| compound | symmetry | system | method | remark | result |
|---|---|---|---|---|---|
| polar orthorhombic (Pca21) Hf0.5Zr0.5O2 with Ge on 3.12% of the cation sites and Ce on 3.12% of the cation sites | - | stress-free, one quasi-random Hf15Zr15GeCeO64 cell, uniform polarization reversal with oxygen crossing the cation planes, through Pbcm | r²SCAN | not checked against measurements | switching barrier 163.7 meV per formula unit; energy of the reversed state relative to the start, with the dopants left in place 1.5 meV per formula unit; spontaneous polarization (half the charge switched along c) 73.5 μC/cm² |
| baddeleyite (ZrO₂) | - | Cl–Ta complex (Cl_O–Ta_Zr), charge -1, spin 1/2, on the O site with 3 Zr at a mean 2.09 Å, about C1 symmetry, nucleus: Zr with 6 O at 2.03 to 2.26 Å and 1 Cl at 2.60 Å, 3.64 Å from the atom with the most spin | r2SCAN on HSE06 geometries | this charge is never the stable one | net spin on the atom (in its Voronoi cell) 0.003 electrons |
| amorphous Ga-Zn-O with Ga:Zn = 5:1 | - | O atom (bonded to 4 Ga; 3.73 Å from the defect) at interstitial H (charge -1; as H on metal; nearest metals Ga at 1.7 Å, Zn at 1.7 Å, Ga at 3.0 Å, Ga at 3.1 Å and Ga at 3.2 Å) | r²SCAN | not checked against measurements; a learned potential made the glass; usually not the lowest form at this charge; includes a lasting rearrangement of the glass; without the cell's charged background, about 0.2 eV higher per unit of positive charge; with the core hole its sign may differ | initial-state O 1s binding-energy shift (relative to its element's mean in the defect-free film) 0.66 eV; initial-state O 1s binding-energy shift (relative to the same atom without the defect) -0.25 eV |
| monoclinic HfO₂ | - | Rh replacing Hf, charge 0, spin 1/2, about C1 symmetry, nucleus: O with 1 Rh at 1.96 Å and 2 Hf at 2.07 to 2.09 Å, 1.96 Å from the atom with the most spin | DD-PBE0 on HSE06 geometries | - | isotropic ¹⁷O hyperfine coupling a -0.71 MHz; axial ¹⁷O hyperfine coupling b (A∥ = a + 2b) -3.83 MHz; quadrupole coupling eQVzz/h of ¹⁷O -6.54 MHz; net spin on the atom (in its Voronoi cell) 0.002 electrons |
| TS of the oxidative addition MoBr₄(g) + CH₃OH(g) → MoH(CH₃O)Br₄(g) | - | singlet-state reaction | ωB97X-D3(BJ) | spin-contaminated | O-H distance (breaking bond) 1.56 Å; O-H Mayer bond order (breaking bond) 0.14; Mo-O distance (forming bond) 2.03 Å; Mo-O Mayer bond order (forming bond) 0.76; Mo-H distance (forming bond) 1.64 Å; Mo-H Mayer bond order (forming bond) 0.70 |
| Si(111) with an overlayer of SiO₂ | - | Si atom (bonded to 4 Si at 2.31 to 2.35 Å; 4.0 Å from the defect's centre; 4.2 Å into the Si from the interface) at a Si vacancy (charge -1; spin moment 1 μB; 0.9 Å into the Si from the interface) in a stack | PBEsol ΔSCF on HSE06 geometries | atoms' shifts narrowly missed their lab check; one small model of the interface; the carrier is trapped on other atoms nearby; the frozen core made Si's shifts 12% too large in test molecules; not converged with the cell's size | initial-state part of the Si 2p shift (relative to the mean line inside the Si without the defect) -0.52 eV |
| amorphous In-Ga-O with In:Ga = 3:1 | - | O atom (bonded to 1 In and 2 Ga at 1.86 to 2.24 Å), quenched, defect-free, sample ID 6 | r2SCAN with semicore states | such values missed their lab check; a learned potential made the glass | quadrupole coupling C_Q of ¹⁷O 3.86 MHz |
| a free-standing (0001) film of 7 cation layers cut from wurtzite (P63mc) ZnO | - | 2×2 cell, with 2 × (OH⁻ added on the positive face and H⁺ added on the negative face), doped with 2 N for O and 1 O vacancy per 36 Å² cell, dopants in the outermost cation layer at the polarization's negative face | r2SCAN+rVV10 | not checked against measurements | mean number of cations bound to NH 3; mean bond length of NH 1.91 Å; mean Bader charge of NH -0.99 e; shortest distance from O vacancy to N 3.21 Å; shortest distance from N to N 3.17 Å; mean change in the bond vectors far from the dopants 0.00 Å |
| MoO₂Cl₂ adsorbed on bare tetragonal SrTiO₃(001) with SrO termination | - | undissociated, 0.83 molecules/nm² | r2SCAN+rVV10 | the real surface's reconstruction is left out | net Bader charge on the adsorbate -0.65 e; vacuum level shift on adsorption 1.99 eV |
| amorphous In-Ga-Zn oxide (In:Ga:Zn = 3:1:1) | - | In atom (bonded to 5 O; 2.62 Å from the defect) at interstitial H (charge -1; as a hydroxyl; nearest metals Zn at 2.5 Å, In at 2.6 Å, In at 2.6 Å, Ga at 2.6 Å and In at 2.9 Å) | r²SCAN | not checked against measurements; a learned potential made the glass; metals trap two of the electrons, and in HSE06 such forms are almost never as stable as charge +1; includes a lasting rearrangement of the glass; without the cell's charged background, about 0.2 eV higher per unit of positive charge; with the core hole its sign may differ | initial-state In 1s binding-energy shift (relative to its element's mean in the defect-free film) 0.26 eV; initial-state In 1s binding-energy shift (relative to the same atom without the defect) 0.02 eV |
| amorphous In-Zn-O with In:Zn = 1:3 | - | Zn atom (bonded to 4 O; 3.69 Å from the defect) at an O vacancy (charge 0; the missing O was bonded to 2 In and 1 Zn; nearest metals Zn at 1.2 Å, In at 1.9 Å, In at 2.1 Å, Zn at 3.2 Å and Zn at 3.4 Å) | HSE06 on r2SCAN geometries | such values missed their lab check; a learned potential made the glass; the sign means little, as η is near 1 | quadrupole coupling C_Q of ⁶⁷Zn -24.4 MHz |
| bare (110) facet of GaP | - | etch step *GaBr + HBr(g) → *GaBr-Br + H (on 1 P), where Br is shared with Ga (HBr splitting its H-Br bond; once the site has reacted with 1 HBr), 1.25 nm² surface cell | HSE06-D3(BJ)//r2SCAN+rVV10 | not checked against measurements; a barrierless path may exist; a higher saddle may lie on the way; the product is barely a minimum; the saddle covers only a later part of the step; the saddle covers only part of the step | reverse barrier -0.02 eV |
| wurtzite GaN with Sr on 8.33% of the cation sites and Si on 8.33% of the cation sites | - | stress-free, one quasi-random Ga40Sr4Si4N48 cell, uniform polarization reversal through the layered hexagonal structure | r2SCAN+rVV10 | this method missed its lab check; real films switch at far lower fields | intrinsic coercive field from the path's steepest slope (forward) 45.9 MV/cm; intrinsic coercive field from the path's steepest slope (backward) 48.3 MV/cm |
| corundum (Al₂O₃) | - | C–Zn complex (C_O–Zn_Al), charge 0, spin 1/2, about C1 symmetry, nucleus: Al with 6 O at 1.83 to 1.98 Å, 2.89 Å from the atom with the most spin | r2SCAN on HSE06 geometries | this charge is never the stable one; the sign means little, as η is near 1 | quadrupole coupling eQVzz/h of ²⁷Al 3.51 MHz |
| short-circuited Cu/PbZr₀.₅Ti₀.₅O₃/Cu heterostructure (tetragonal P4mm film, all layers (001)-oriented) | - | 16 cation planes thick, ending in (Zr,Ti)O2 below and PbO above, ordered alloy, fcc Cu strained to fit the film, single domain, polarized toward the top interface, planes counted from the interface that the polarization points away from | r2SCAN+rVV10 | not checked against measurements | mean cation Bader charge in cation plane 1 2.38 e; mean cation Bader charge in cation plane 2 1.41 e; mean cation Bader charge in cation plane 3 2.46 e; mean cation Bader charge in cation plane 4 1.40 e; mean cation Bader charge in cation plane 5 2.46 e; mean cation Bader charge in cation plane 6 1.40 e |
| P6_3mc ZnO with a substitutional Ca_Zn concentration of 5.9×10²⁰ cm⁻³ (1.39% of Zn sites) | - | periodic dopants in charge state q = 0, undoped lattice parameters from r2SCAN, w/o SOC | r²SCAN | the same calculation in HSE06 missed its lab check | calculated change in the band gap on doping (between the host-like band edges) 0.044 eV |
| Ir(111)-(2×2) with 0.25 ML of O in fcc sites | - | Si atom (in C4H11NSi; bonded to H and N, and to O and Ir of the surface) of reacted SiH3(NEt2) (split into C4H11NSi (on Ir and O), OH (with O from the slab, with no bond to the surface) and H (on Ir)), coverage = 0.98/nm2 | r2SCAN+rVV10 | other products may be lower | bond length Si-H 1.48 Å; bond length Si-N 1.86 Å; bond length Si-O (to the surface) 1.65 Å; bond length Si-Ir (to the surface) 2.32 Å; height above the adsorbate-free surface's top heavy atom 1.1 Å |
| Cu | No. 225 | Mg impurity on the (111) surface, 12.4 Å terraces separated by type-A steps on unreconstructed (557), one Mg for every 7.6 Å of step, taking Mg embedded at a topmost-layer Cu site in the terrace center as the reference | RPBE on rescaled PBEsol geometries | not checked against measurements | site energy (in place of a step-edge Cu atom) -0.10 eV; site energy (in place of a top-layer Cu atom at the step's foot) 0.03 eV; site energy (attached to the step as an adatom, with the extra Cu atom at the bulk's energy) 0.02 eV; site energy (as an adatom on the terrace, with the extra Cu atom at the bulk's energy) 0.48 eV |
| capture of a free electron by vapor-phase Co(CF₃)(CO)₄ with dissociation to Co(CO)₄⁻ + CF₃ | - | - | r2SCAN-D4//ωB97X-D3(BJ) | not checked against measurements; the double hybrid and the other functionals disagree | thermochemical threshold energy at 0 K -0.95 eV |
| the gas-phase oxidative addition Pt(CH3)2(CO)2 + NH3 → PtH(CH3)2(NH2)(CO)2 | - | - | ωB97X-D3(BJ) | the path may end in a higher isomer of the product | N-H distance (broken bond, in the product) 3.71 Å; N-H Mayer bond order (broken bond, in the product) 0.11; Pt-N Mayer bond order (new bond in the product) 0.66 |
| a shorted capacitor of wurtzite GaN (0001) between V-ended VN(111) electrodes | - | 8 cation planes thick, rock-salt VN strained to fit the film, single domain | HSE06 band edges on the r2SCAN+rVV10 line-up | this method missed its lab check; an interface reacted; carriers spilled into the film in r2SCAN+rVV10, so barriers and fields reflect a pinned band edge, not the interface; in GaN, electron barriers came out too high and hole barriers too low | electron barrier (interface that the polarization points away from) -0.37 eV; electron barrier (interface that the polarization points toward) 1.85 eV; hole barrier (interface that the polarization points away from) 3.58 eV; hole barrier (interface that the polarization points toward) 1.36 eV |
| gas-phase dissociative electron attachment e⁻ + Mg(NHMe)(NEtMe) → Mg(NEtMe)⁻ + NHMe | - | - | B2GP-PLYP-D3(BJ)//ωB97X-D3(BJ) | not checked against measurements | thermochemical threshold energy at 0 K 2.13 eV |
| In at the bcc Mo Σ11 (113)[11̄0] symmetric tilt boundary | - | solute on the Mo site 3.1 Å away from the interface plane, boundary area of 0.99 nm² per solute atom | r²SCAN | this method missed its lab check | segregation energy from a substitutional site in bulk Mo (negative if bound) -0.50 eV |
| 4H-SiC | No. 186 | Rh replacing Si, 4H polytype, charge 0, spin 1/2, on the hexagonal site of Si, about Cs symmetry, nucleus: Si with 4 C at 1.86 to 1.88 Å, 3.12 Å from the atom with the most spin | r2SCAN on HSE06 geometries | - | net spin on the atom (in its Voronoi cell) 0.024 electrons |